Computed values

r2SCAN+rVV10 with HSE06 band edges run on P6/mmm YSi2(11-20) on Pnma TaVO5(010) (remark: this method failed a lab check: a barrier's change between two metals on one substrate) finished: n-SBH = 0.00 eV, p-SBH = 3.50 eV
r2SCAN+rVV10 with HSE06 band edges run on P4/mmm NbRu(101) on P63/mmc AgAlO2(10-10) (remark: this method failed a lab check: a barrier's change between two metals on one substrate) finished: n-SBH = 1.02 eV, p-SBH = 1.86 eV
r2SCAN meta-GGA run on B substituting for Si at the PdSi(001)/Si(111) interface, at a coverage of 0.65 × 10¹⁴ atoms cm⁻² (remark: an idealized interface; this method failed its lab check) finished: interface segregation energy E_seg with respect to bulk Si = -0.45 eV, segregation energy E_seg from the PdSi interior = -1.14 eV
r2SCAN+rVV10 run on F-43m InP(110) on F-43m InAs(110), fit 2 finished: work of separation per unit interface area = 0.87 J m⁻², shortest interfacial contact distance = 2.36 Å, interface dipole = 0.11 eV
r2SCAN+rVV10 run on P63/mmc Tb(0001) on Pmmn TaNi3(001) finished: work of separation per unit area = 3.81 J m⁻², shortest interfacial contact distance = 2.48 Å, contact potential difference = -1.66 eV
r2SCAN+rVV10 run on zabuyelite-structured lithium carbonate (001)–nickel(111) interface finished: vertical distance across the interface = 2.48 Å
dielectric-dependent PBE0 run on a-Dy₂Zn₂O₅/gallium nitride heterojunction (remark: a learned potential made the glass; 4f levels left out) finished: calculated insulator band gap = 4.362 eV
r2SCAN+rVV10 with HSE06 band edges run on film of P2₁/m hafnium trisulfide (001) on I4/mmm Ba₄As₂O(001) finished: valence band offset of HfS₃ with respect to Ba₄As₂O = -1.62 eV, conduction band offset of HfS₃ with respect to Ba₄As₂O = -0.81 eV
r2SCAN meta-GGA run on HfRh₃ contact to SiGe(110) finished: specific interfacial energy = -0.70 J m⁻²
r2SCAN+rVV10 run on B-terminated rhenium diboride-structured rhenium diboride (0001)–thallium(0001) interface finished: interface separation energy = 1.08 J m⁻², effective work of adhesion min(W_sep, 2γ_metal) = 0.94 J m⁻², wetting angle θ = 0 deg, vertical distance across the interface = 2.65 Å
r2SCAN+rVV10 with HSE06 band edges run on Pm3̄m CoGa(110) on top of P6₃mc cadmium selenide (112̄0) (remark: this method failed a lab check: a barrier's change between two metals on one substrate) finished: n-SBH = -0.14 eV, p-SBH = 1.60 eV
r2SCAN+rVV10 with HSE06 band edges run on I4/mmm MoSi2(001) on P63mc CuI(11-20) (remark: this method failed a lab check: a barrier's change between two metals on one substrate) finished: n-SBH = 2.07 eV, p-SBH = 0.53 eV